When a titanium–lithium defect pair (Ti$_{\mathrm{Hf}}$–Li$_{\mathrm{i}}$) in m-HfO$_2$ (charge 0, spin 1/2, about C1 symmetry, nucleus: O with 1 Ti at 2.12 Å and 3 Hf at 2.13 to 2.22 Å, 2.12 Å from the atom with the most spin) is calculated with PBEsol on HSE06 geometries, the isotropic ¹⁷O HFCC is 2.40 MHz, the ¹⁷O anisotropic HFCC A$_{aniso}$ (A∥ = A$_{iso}$ + 2A_aniso) is -1.95 MHz, the C$_Q$(¹⁷O) is 0.86 MHz and the net unpaired spin inside the atomic Voronoi polyhedron is 0.016 electrons.
We ran r2SCAN+rVV10 on the reaction Si-O + HCl → Si-Cl + H-O of one molecule with one Si-O bond in amorphous SiO2 of low density (at one 1.62 Å bond picked as typical, with the attacked Si bonded to 4 O, and the leaving O to 2 Si at an angle of 123° to the bond, with the molecule beside it, before it reacts) (remark: the glass is a bond-switching model) and found that its Si···O separation of the attacked centre and the leaving atom is 1.63 angstrom, its distance from the molecule-derived Cl to the attacked Si site is 4.07 angstrom, its distance of the transferred hydrogen atom from the molecule's chlorine atom is 1.29 angstrom and its O(leaving)–H(transferred) distance is 2.05 angstrom.
We ran DFT (PBEsol) on Al at the Σ3 (111) symmetric tilt boundary about [1$\bar{1}$0] in bcc W (1.44 solute atoms/nm²) (remark: the same calculation in r2SCAN missed its lab check) and found that its ΔE$_{seg}$ of the lowest-energy segregation site vs. the most stable bulk W site (negative = favourable) is -0.31 eV.
We ran BEEF-vdW on rescaled rev-vdW-DF2 geometries on B in-diffusion at the Ni-terminated δ-Ni$_2$Si(100) surface (b < a < c, 1.9 × 10¹⁴ cm⁻² B, initial state the most stable surface site, final state the most stable site up to 2.15 Å deep) (remark: not checked against measurements) and found that its zero-point-exclusive overall barrier height is 0.65 eV.
We ran r2SCAN+rVV10 on a surface Mo atom (bonded to 10 Mo, and to O of the adsorbate; 0.1 Å above the adsorbate-free surface's top heavy atom; one of 3 alike) beside intact adsorbed Hf(OiPr)4 on adsorbate-free Mo(110) (areal coverage of 0.65 per square nanometer) and found that its min. Mo-Mo bond distance is 2.72 angstrom, its upper end of the Mo–Mo bond-length range is 3.21 angstrom and its length of the Mo-O bond to the adsorbed species is 2.19 angstrom.
We ran r2SCAN+rVV10 on the reaction Al-O + H2 → Al-H + H-O of one molecule with one Al-O bond in amorphous LaAlO$_3$ network (for cleavage of an individual 1.78 Å Al–O bond chosen for a low-lying transition state, target Al bearing 4 O, departing O shared by 3 Al and 1 La at 91°, 92° and 175° to that bond) (remark: this method missed its lab check on reaction energies; a learned potential made the glass; other bonds change too; the search is unsure in glasses with a metal; the attacked bond doesn't fully break) and found that its G(products) − G(reactants) at 25 °C with each gas at 1 bar is 1.04 eV, its G(products) − G(reactants) at 400 °C with each gas at 1 bar is 1.53 eV and its G(products) − G(reactants) at 900 °C with each gas at 1 bar is 2.20 eV.
When S on Si's site in zinc-blende SiGe (F-43m) (an ordered alloy, charge +1, spin 1/2, about Td symmetry, nucleus: Si with 4 Ge at 2.40 to 2.41 Å, 5.97 Å from the atom with the most spin, mean of 12 alike) is calculated with PBEsol on HSE06 geometries (remark: the isotropic part lacks core polarization), the Si-29 contact hyperfine constant is -13.7 MHz and the anisotropic ²⁹Si hyperfine constant b (A∥ = a + 2b) is -0.62 MHz.
We ran PBE0-D3(BJ)/SMD//B3LYP-D4 on the wet-etch step in which aqueous OH⁻ with N(CH$_3$)$_4$⁺ cleaves the Ge-Ge bond of GeH(OH)$_2$-GeH$_3$ (cluster model of Ge) (associative route in 1 M pre-associated etchant with 3 extra explicit solvent waters) (remark: this method missed its lab check; the change with temperature is unreliable; ωB97M-V's barriers for Ge and SiGe are far above those from measured etch rates) and found that its log10(k$_{Eyring}$/s⁻¹) per bond at 80 °C with 1 mol/L pre-associated etchant is 1.9.
We ran DFT (PBEsol) on the band of the rock of CH3 bonded to C (mixed with the rock of CH3 bonded to N; rock of CH2 bonded to C and N; the highest in wavenumber of 3 such; 2 modes per cell) at the reacting site after the step Hf(NEtMe)4 → Hf(NEtMe)3* + NEtMe* on bare β-Si3N4(0001) (1.5 nm² cell) (remark: not checked against measurements; the product may have lower forms) and found that its integrated IR absorption intensity per cell, polarised along the surface normal is 4.3 km/mol.
We ran r2SCAN on r2SCAN+rVV10 geometries on a Ga atom (in C2H6Ga; bonded to 2 C, and to 2 O of the surface) of the adsorbed product of the step O-H* + GaMe3 → O-GaMe2* + CH4 on Si(100)-(2×1) with one OH and one H coadsorbed on each dimer in a non-alternating arrangement along the row (areal coverage of 0.85 per square nanometer) (remark: the surface is metastable, as it has a lower form; the product may have lower forms) and found that its ground-state Bader charge of Ga is 1.48 e, its q$_{Bader}$(Ga) with the core hole (hole charge included) is 1.79 e and its Bader electrons gained by the adsorbate upon core-hole creation (overestimates the charge transfer) is 0.24.
When interstitial W in α-Al2O3 (R-3c) (net spin 0 μB at charge 0 and 1 μB at charge -1) is calculated with hybrid DFT (HSE06) (remark: a lower electronic state was found; one charge is never the lowest (negative U); one vibration describes it poorly; such values missed their lab check), the Huang–Rhys factor on the q = 0 potential energy surface, starting from the q = -1 structure is 66, the effective vibrational quantum ħΩ at charge 0 along the generalized coordinate Q between charge states 0 and -1 is 43 meV, the effective vibrational quantum ħΩ at charge -1 along the generalized coordinate Q between charge states 0 and -1 is 53 meV and the emission bandwidth at 0 K for hole capture by a center of charge -1 is 0.52 eV.
When Cl on O's site next to interstitial F in monoclinic ZrO2 (P21/c) (charge -1, spin 1/2, on the O site with 3 Zr at a mean 2.09 Å, about C1 symmetry, nucleus: Zr with 7 O at 2.05 to 2.28 Å, 5.63 Å from the atom with the most spin) is calculated with hybrid DFT (HSE06) (remark: hardly checked against measurements for such a metal; much of the isotropic part may be the PAW potential's error; the isotropic part is numerically unsure by about 3 MHz; the orbital term is left out, and may be large; the isotropic part lacks core polarization), the ⁹¹Zr principal hyperfine coupling constant of smallest magnitude is -3.80 MHz, the A(⁹¹Zr) principal value (middle in magnitude) is -4.32 MHz and the zirconium-91 principal hyperfine coupling (largest in magnitude) is -4.55 MHz.
When γ-InSe (R3m) with 3.12 at.% of the In sublattice occupied by Cd (5.3×10^20 cm^-3) (bulk van der Waals crystal, ordered neutral dopants on the site next to 3 Se and 1 In in the layer's lower half along z, lattice fixed at undoped-host r2SCAN+rVV10 values, 3m site, without spin-orbit coupling) is calculated with HSE06 on r2SCAN+rVV10 geometries (remark: this method missed its lab check; another form is close in energy, and other methods may prefer it), the shift of the absorption edge to higher energy is 0.543 eV, the optical (conductivity) effective mass of holes is 0.524 m_e and the unscreened Drude plasma energy is 1.18 eV.
When the surface reaction HCHO* → CH$_2$* + O* over Rh(111) at a Me-amd coverage of 2.5 per nm² (1.57 nm² cell, Me-amd: N,N'-dimethylacetamidinate) is calculated with optB88-vdW//rev-vdW-DF2 (remark: the same calculation in rev-vdW-DF2 missed its lab check on clean surfaces' barriers), the E$_a$ from the adsorbed reactant is 1.14 eV and the reverse E$_a$ relative to isolated adsorbed products is 1.27 eV.
When a magnesium–vacancy defect pair (Mg$_{\mathrm{Ga}}$–V$_{\mathrm{As}}$) in ZB GaAs (charge +2, atom: Mg with 3 As at 2.49 Å, part of the defect) is calculated with PBEsol ΔSCF on r2SCAN geometries (remark: such values missed their lab check, which had only other elements; one k-point can split like atoms by about 0.3 eV; the frozen core may make Mg's shifts 10 to 20% too large), the Mg 2p BE shift referenced to the magnesium-on-gallium defect with charge -1 is 1.39 eV.
We ran HISS on a magnesium–hydrogen defect pair (Mg$_{\mathrm{Hf}}$–H$_{\mathrm{i}}$) in ordered Hf$_{0.5}$Zr$_{0.5}$O$_2$ (Pc, #7) (total magnetic moment 1 μB for q = 0 and 0 μB for q = -1, metastable configuration at q = 0) (remark: one charge is never the lowest (negative U); such values missed their lab check) and found that its photoluminescence linewidth at 0 K for recombination of a conduction-band electron with the defect in charge state 0 is 0.63 eV.
When the reaction NH3* → NH2* + H* on Ru(0001) precovered with 6.9 Cl per nm² (1.02 nm² cell) is calculated with rev-vdW-DF2, the TS N···H distance (bond cleavage) is 1.62 angstrom, the absolute value of the transition-state imaginary frequency, frozen slab is 1020 cm-1, the net charge on the adsorbate at the saddle point (Bader partitioning) is -0.21 e and the zero-point energy correction to the forward activation energy is -0.28 eV.
We ran r2SCAN+rVV10 on a single Ag adatom on bare RuAl(110) (remark: this method missed its lab check on metal adatoms; the program warned about an electronic state; the slab's magnetism may be an artefact) and found that its adsorption energy relative to the free atom (negative = bound) is -2.777 eV.
We ran DFT (r2SCAN) on oxygen vacancy (V_O) in amorphous InGaZnO$_4$ quenched at 3 K/ps (E$_F$ = E$_{CBM}$, μ = ½E(O$_2$)) (remark: a learned potential made the glass; not checked against measurements) and found that its standard deviation of the defect formation energy across sites (q = +2) is 0.70 eV.
When a regular C-C bond near the interface of SiO2 on the polar faces of 4H-SiC (model 4) (1.1 Å into the 4H-SiC from interface 1, the Si face, (0001), of 4H-SiC against SiO2, total charge 0, reaction: C-C + H2S → C-SH + H-C) is calculated with HSE06 + transition-state theory with a kT/h prefactor (remark: one path at one site in one model; an end point may not be fully relaxed; more than one step, with one saddle converged; not checked against measurements), the decadic logarithm of the forward rate constant in 1/s, corrected for zero-point energy, at 125 °C is -25.8 and the decadic logarithm of the forward rate constant in 1/s, corrected for zero-point energy, at 400 °C is -9.7.
When magnesium incorporated on the silicon sublattice (Mg$_{\mathrm{Si}}$) in 4H-SiC (4H polytype, charge -1, nearly C3v symmetry, local vibrational mode: the highest of 4, mostly of atoms other than the defect's Mg, in a phonon gap) is calculated with DFT (r2SCAN) (remark: its lab check passed, but had no case like this), the change in harmonic vibrational wavenumber when magnesium-26 replaces magnesium-24 in the defect center is -1.3 cm-1 and the ¹²C→¹³C isotope shift of the harmonic frequency for one C atom 2.08 Å from the defect's Mg is -16.5 cm-1.
We ran RPBE//rev-vdW-DF2 on the reaction SiH2Cl2* → SiHCl2* + H* on Si-terminated tetragonal WSi2(112) precovered with 14.5 O per nm² (1.24 nm² cell) (remark: the surface itself rearranges; the layer rearranges into a higher form than its reference, and a lower one may exist; an adsorbed state may be short-lived; the layer rearranges into a lower form than its reference; the layer has a lower arrangement that the search missed; the barrier may be too high, as the path starts above the reactants' lowest state; may include a further rebuilding of the surface) and found that its reverse E$_a$ relative to isolated adsorbed products is 1.87 eV.
We ran DD-r2SCAN on Bi on La's site in hexagonal La2O3 (P-3m1) (net spin 0 μB at charge 0 and 1 μB at charge -1, in a metastable form at charge 0) (remark: one charge is never the lowest (negative U); the host also self-traps holes; from an extrapolated curve; such barriers missed their lab check, and real ones can be far lower) and found that its E$_b$ (Marcus), hole capture, q = -1 is 1.32 eV.
When the reaction (Cp)* → cyclo[CCHCHCHCH]* + H* on Al/Cu-terminated θ-CuAl2(101) is calculated with harmonic transition-state theory on rev-vdW-DF2 (remark: this method missed its lab check on barriers), the log10 of the forward rate constant in s⁻¹ at 200 °C is -0.9, the log10 of the forward rate constant in s⁻¹ at 300 °C is 1.6, the log10 of the forward rate constant in s⁻¹ at 400 °C is 3.3 and the log10 of the reverse rate constant in s⁻¹ at 300 °C, per site at unit coverages is 3.7.
When boron at the Σ13 (320)[001] symmetric tilt boundary of face-centered cubic Cu (solute in its most stable interstitial site, area per solute 0.69 nm²) is calculated with DFT (r2SCAN) (remark: this method missed its lab check), the E$_{seg}$ vs. interstitial solute in bulk Cu (E$_{seg}$ < 0: segregation favored) is -1.58 eV.
We ran HSE06 on r2SCAN+rVV10 geometries on a bilayer of MoSiGeN4 (N-Ge-N-Mo-N-Si-N from the bottom) on WSi2N4 in AbBcBbA CbBaBbC stacking (stacking sequence read from the bottom up, capital letters denote anions, lattice-matched by strain) (remark: not checked against measurements) and found that its calculated band gap is 1.26 eV.
When Ni(PF$_3$)$_4$ adsorbed on the Al-terminated NiAl(100) surface is calculated with r2SCAN+rVV10//rev-vdW-DF2 (remark: the same calculation in rev-vdW-DF2 missed its lab check; some starts fell apart, so it may be short-lived), the surface binding energy of the adsorbate, E$_b$ (negative if bound) is -0.49 eV and the formation energy taking Ni(s), HF(g), PH$_3$(g) and H$_2$(g) as the reference states is -8.71 eV.
When an O atom (bonded to 2 Ga and 1 Zn at 1.87 to 1.99 Å) in amorphous oxide of Ga and Zn in the atomic ratio 1:1 (sample 6, generated by quenching, no defect introduced) is calculated with HSE06 on r2SCAN geometries (remark: such values missed their lab check; a learned potential made the glass), the NQCC C_Q for ¹⁷O is 6.11 MHz.
We ran DFT (r2SCAN) on interstitial O near the HfO$_2$/GaN(0001) interface (GaN(0001) Ga-face/amorphous HfO$_2$, interface 1, 3.5 Å into the HfO$_2$, bonds to 3 Hf + 1 O (q = 0), to 4 Hf (q = -2)) (remark: one site in one model; shallow levels aren't counted; includes a wider rearrangement of the stack) and found that its preferred charge state in the p-type limit (Fermi level at the GaN VBM) is 0.00 e and its equilibrium charge state with E$_F$ at the conduction band edge of GaN is -2 e.
We ran DFT (r2SCAN) on Hf_Ta in a-Ta$_{39}$Al$_{14}$N$_{47}$ (avg. over sites) (remark: not checked against measurements; a learned potential made the glass) and found that its substitution energy with bulk Hf and bulk Ta as reference states is -0.97 eV.
When a surface Ti atom (bonded to 8 Si, and to Cl and Al of the adsorbate; 0.1 Å above the adsorbate-free surface's top heavy atom) beside reacted AlMeCl2 (inserted into a surface bond) on clean C54-TiSi$_2$(001) slab (areal coverage of 0.64 per square nanometer) is calculated with r2SCAN on r2SCAN+rVV10 geometries (remark: the thin slab distorts; the surface is metastable, as it has a lower form; other products may be lower), the ground-state Bader charge of Ti is 1.34 e and the q$_{Bader}$(Ti) with the core hole (hole charge included) is 0.94 e.
When the aqueous cleavage of the Si-Si bond of SiF-Si at a corner of a ten-atom cage cut from silicon and capped with H, as on a (111) face (a cluster model of silicon) by acid hydrolysis with H3O⁺ (plus 3 explicit H2O, etchant conc. 1 M, proceeding associatively) is calculated with ωB97M-V/C-PCM//B3LYP-D4 (remark: this method missed its lab check; a structure keeps a stray imaginary mode; probably too high, as the hydronium must stay beside the bond), the ΔG of the reactant complex vs. separated reactants (25 °C) is 44.2 kJ/mol.